Computed values

| Crystal | Symmetry | System | Method | Computed VBM–CBM gap [eV] |
|---|---|---|---|---|
| BaCa₂RuFe₂O₉ | No. 156 | - | r2SCAN | 0.00 |
| HfSi₂C₃ | No. 44 | (100) surface plane, 4.8 Å thin film | HISS | 0.75 |
| SrZrO3 | Imma | - | HSE06 | 5.15 |
| Hf₂Ta₃ | - | (001) surface slab, around 9 Å thick, {433} surface in the parent cubic setting, substitutional Zr on the outermost Hf sites | HSE06 | 0.00 |
| Sc₅SiSe₄ | No. 87 | - | HSE06 | 0.00 |
| W₂Pt₄Ni₃ | - | (100) surface slab, thickness: approx. 8 Å, indexing: ordered cell | HSE03 | 0.00 |
| MgPd₄Sn₂ | No. 166 | (0001) surface plane, 21.7 Å thin film | HSE06 | 0.00 |
| Co4NiAl5 | P4/mmm | (110) surface, 6.0 Å film | LDA | 0.00 |
| Ti₂W₂C₃ | No. 12 | (001) surface plane, 10.3 Å thin film | SCAN+rVV10 | 0.00 |
| ZrTi₂VN₄ | No. 166 | (112̄0) surface plane, 7.5 Å thin film | r2SCAN | 0.00 |
| CsNa2CuS2 | I4/mmm | - | HSE12 | 3.64 |
| Y₂AuCuSi₂ | No. 187 | (112̄0) surface plane, 6.3 Å thin film | HSE12 | 0.00 |